Computed values

Ir2S3 [R-3c]
functional: r2SCAN+rVV10
energy of formation: -0.51 eV/atom
experiment: Ir2S3 (Pbcn): formation enthalpy -234 kJ/mol

tetragonal Co9Ta2Ti [P4/mmm], double counting: fixed, bands: r2scan, kelvin: 600
functional: r2SCAN+DMFT at 600 K with a fixed double counting, paramagnetic
paramagnet's gap by DMFT: 0.0 eV
mass enhancement by DMFT: 1.42
paramagnet's largest lasting local moment along one axis by DMFT: 0.19 μB
largest instantaneous local moment along one axis by DMFT: 1.58 μB